| crystal | symmetry | system | method | remark | result |
|---|---|---|---|---|---|
| amorphous In-Ga-Zn-O (In:Ga:Zn = 3:2:1) | - | Zn atom (neighbours O at 1.93, 1.96 and 1.99 Å; H at 1.63 Å; nearest metal In at 3.12 Å; 1.63 Å from the defect) at an O vacancy holding two H (charge +2; as one H on metal and a hydroxyl; the missing O was bonded to 1 In, 1 Ga and 1 Zn; nearest metals Zn at 1.9 Å, Ga at 1.9 Å, In at 2.3 Å, Ga at 3.3 Å and In at 3.7 Å) | HSE06 on r2SCAN geometries | such values missed their lab check; a learned potential made the glass | QCC C_Q for Zn-67 15.6 MHz; quadrupole asymmetry parameter η 0.66 |
| α-Al2O3 | R-3c | Pt on Al's site, net spin 2 μB at charge -1 and 1 μB at charge -2 | HSE06 | one charge is never the lowest (negative U); such values missed their lab check | 0 K emission peak width (FWHM) for capture of a VBM hole by the -2 charge state 0.59 eV |